First-principles data

- CaSn2 (P63mc): r2SCAN+rVV10 net spin moment 0.00 μB/atom
- V3W5Cu2 (No. 2): DFT-r2SCAN energy relative to competing phases 25 meV per atom, cohesive energy per atom 6.21 eV per atom, DOS(EF) 0.47 per eV per atom
- Bi2ZnFeTe5 (P-3m1): HSE06+D3 calculated VBM–CBM gap 0.87 eV
- Li2Mg4BiSbTe2 (No. 8): r2SCAN+rVV10 ρ 4.07 g/cm^3, energy relative to competing phases 24 meV per atom, cohesive energy per atom 2.84 eV per atom
- GeMo2Te5 (R3m): optB86b-vdW average volume per atom 26.6 Å³/atom
- Zn3Sb2As4 (No. 4): DFT-r2SCAN average volume per atom 25.1 Å³/atom
- ordered FeSn0.5Ge0.5 (No. 156): DFT-r2SCAN average volume per atom 19.1 Å³/atom
- Ba2SnF8 (No. 12): DFT-r2SCAN net spin moment 0.00 μB/atom